Simulation summary

When a (010)-oriented CGe2Si2 surface (Cm, monoclinic) (7.2 Å film) is calculated with DFT-r2SCAN, the ionization energy is 5.02 eV.
When AgCuHf2 (P4mm, tetragonal) is calculated with DFT-HSE06 (remark: doubtful: it includes the strain energy of another functional's geometry), the enthalpy of formation is -0.11 eV per atom.
We ran PET-OMat-S (machine-learned potential) on AlPd3Sc2 (P-3m1, trigonal) (remark: without LO-TO splitting) and found that its highest Γ-point phonon frequency is 252 cm-1.
When Mo3NbS8 (Cm, monoclinic) is calculated with r2SCAN+D3(BJ), the theoretical electronic band gap is 0.00 eV.
We ran DFT-HSE06 on a (100)-oriented PdPtZn4 surface (C2/m, monoclinic) (8.1 Å film) and found that its theoretical electronic band gap is 0.00 eV.
When the point defect As_Se (site 1 of 4) in Pt3Se8Sn (P-3m1, trigonal) (1 in 32) is calculated with r2SCAN+D3(BJ) (remark: doubtful: two programs disagree under rVV10), the unit-cell parameter c is 21.68 Å.
When CsHSe (P21/m, monoclinic) is calculated with DFT-HSE06, the electron effective mass m* is 0.36 m_0.
When Au3In2Ni3Pd (Cm, monoclinic) is calculated with DFT-r2SCAN, the mass per unit volume is 13.23 g/cc, the mean nearest-neighbour distance is 2.696 Å, the lattice parameter along the a axis is 8.394 Å, the lattice constant b is 4.048 Å, the unit-cell parameter c is 8.346 Å and the interaxial angle β in the conventional cell is 102.5 deg.
We ran DFT-r2SCAN on a (110)-oriented L21 AlNi2Sc surface (8.5 Å film) and found that its DOS near EF (about ±0.2 eV) is 0.615 states/eV per atom.
When the point defect La_Y (site 2 of 2) in InO3Y (P63cm, hexagonal) (1 in 6) is calculated with DFT-r2SCAN, the lattice parameter along the a axis is 6.339 Å, the unit-cell parameter c is 12.30 Å, the ⟨dNN⟩ (dopant site, 7-fold coordination) is 2.475 Å and the change in average atomic volume is 1.860 %.
We ran SOGGA on the point defect Al_Si in Ba3Ga4Si2 (C2/m, monoclinic) (1 in 6) and found that its DOS near EF (about ±0.4 eV) is 0.528 states/eV per atom.
We ran AM05 on La2RhSe (R-3m, rhombohedral) and found that its DOS near EF (about ±0.2 eV) is 0.624 states/eV per atom and its average Fermi velocity is 4.081 10⁵ m/s.